First-principles data

InAu (space group Pm-3m)
functional: PBEsol
remark: doubtful: it includes the strain energy of another functional's geometry
E_f: -0.1 eV per atom
experimental value: InAu (phase not stated): formation enthalpy -10.8 kcal/mol (298.15 K)

ScTaO4 (scandium tantalate) (space group P-4m2), on the lattice of AlTaO4
functional: HSE06
calculated band gap: 4.1 eV

BaPbTi2O6 (space group Fm-3m)
functional: r2SCAN
arithmetic mean of the Voigt and Reuss shear moduli: 110.8 GPa
Young's modulus (Voigt–Reuss–Hill average): 277.6 GPa
second-order elastic constant C11: 315.6 GPa
second-order elastic constant C12: 122.4 GPa
second-order elastic constant C44: 121.5 GPa

WMoSe6 (space group Amm2)
functional: vdW-DF-cx
average volume per atom: 24 Å3/atom

Mo3WN4 (space group P-3m1)
functional: PBE
average volume per atom: 10 Å3/atom

Co3InN (space group Pm-3m), spins ferromagnetic
functional: PBEsol
E_f: -0.2 eV per atom

Pb2ZrTiO6 (space group P21/c)
functional: PBE
orientationally averaged effective hole mass (harmonic average): 0.586 m0

PtCdH6 (space group R-3), at 6 GPa
functional: LDA
average volume per atom: 8 Å3/atom

Li8SnO6 (space group P63cm)
functional: LDA
arithmetic mean of the Voigt and Reuss shear moduli: 46.08 GPa
Young's modulus (Voigt–Reuss–Hill average): 116.4 GPa
second-order elastic constant C11: 137.9 GPa
second-order elastic constant C12: 63.96 GPa
second-order elastic constant C13: 48.47 GPa

PdNiSi2 (space group Pmc21)
functional: PBEsol
electronic density of states near the Fermi level (within about 0.2 eV): 0.259 states/eV per atom

TiZrPbCaO6 (space group Aem2)
functional: PBEsol
energy relative to the Pm ordering: 0.442 meV per atom

SnAgLi2 (space group Fm-3m)
functional: PET-OMat-S (machine-learned potential)
E_f: -0.3 eV per atom